Calculated properties

Compound	Space group	System	Theory	Remark	Result	measured
InGaSbAs	P3m1	-	DFT-PBE	-	incompressibility 46 GPa	-
WHfSi$_2$O$_8$	Imm2	-	DFT-r2SCAN	-	volume per atom 9.8 Å3/atom	-
Sr$_2$NBr	R$\bar{3}$m	lattice fixed to that of Sr$_2$NCl	HSE06@PBE	-	theoretical E$_g$ 2.96 eV	-
NaSc2FeO6	R-3	on the lattice of NaLa2FeO6	DFT (LDA)	-	highest spin magnetic moment among all atomic sites 2.289 μB	-
Nb2TiVSi4	Pmm2	+1.2% uniaxial strain along [100]	DFT-PBEsol	-	volume per atom 14.7 Å3/atom	-
WMoSe$_2$Te$_2$	P$\bar{6}$m2	-1% uniaxial deformation along [11$\bar{2}$0]	HSE06@PBE	-	theoretical minimum direct band gap 1.368 eV	-
WMoSSe$_3$	P3m1	shear strain of +3% between the [1$\bar{1}$00] and [11$\bar{2}$0] directions	HSE06@PBE	-	theoretical E$_g$ 1.29 eV	-
Sc$_2$AlN$_3$	Immm	+1.5% (001) biaxial strain	DFT (LDA)	doubtful	electron effective mass 0.29 mₑ	-
GaBPSb	R3m	-	PET-OMat-S (machine-learned potential)	doubtful: it includes the strain energy of another functional's geometry	heat of formation 0.03 eV per atom	-
SnSiC2	P3m1	-	HSE06@PBE	-	theoretical minimum direct band gap 3.295 eV	-
GaAl$_3$O$_6$	Pm	+2.4% (001) biaxial strain	PET-OMAD-S (machine-learned potential)	-	elastic strain energy 16.77 meV per atom; ⟨σ$_∥$⟩ (tension positive) 11.21 GPa	-
Co$_4$HfZrSi$_4$	Cmmm	shear strain of +6.75% between the [001] and [100] directions	DFT-PBE	-	mean density of states in a window of roughly ±0.2 eV centred on E$_F$ 0.539 states/eV per atom	-
Zn$_2$SSe	Pmn2$_1$	-	PET-OMAD-S (machine-learned potential)	-	volume per atom 20.7 Å3/atom	-
Ta$_2$NbN$_3$	P$\bar{6}$m2	-	DFT-PBEsol	-	unit-cell edge length a 2.895 Å; c-axis lattice parameter 17.53 Å; theoretical density 12.97 g/cm^3; average nearest-neighbor distance 2.212 Å	-
W$_2$MoSi$_6$	C222	+2% (001) biaxial strain	RPBE	-	volume per atom 14.1 Å3/atom	-
Ni	I4/mmm	at 2 GPa	AM05	-	net spin moment 0.59 μB/atom	Ni (fcc, Fm-3m) at ambient pressure: saturation moment per atom 0.61 μB